compound; case; method; remark; log10(r_net / s⁻¹) per site at 150 °C, competing reactions neglected; log10(r_net / s⁻¹) per site at 250 °C, competing reactions neglected; log10(r_net / s⁻¹) per site at 350 °C, competing reactions neglected
methylated amorphous SiO2 (a model of SiOCH), with 2.8 Si-CH3 and 1.4 OH per nm²; "reaction O-H* + Ru(EtCp)(dmpd) → O-Ru(EtCp)* + Hdmpd (Ru(EtCp)(dmpd) = (2,4-dimethylpentadienyl)(ethylcyclopentadienyl)ruthenium) at a full inhibitor layer of (dimethylamino)trimethylsilane (bound by SiMe3(NMe2) + H* → SiC3H9* + C2H7N; 0.7 per nm²), 1.45 nm² cell, gas at 10 Pa"; transition-state theory on HSE06-D3(BJ)//r²SCAN+rVV10; "not checked against measurements; from a constrained structure, not a true saddle; one patch of a glass that a learned potential made; the slab may have a lower form; the top may be a constrained point on the way into the layer; with estimated vibrations"; -15.3; -12.2; -10.4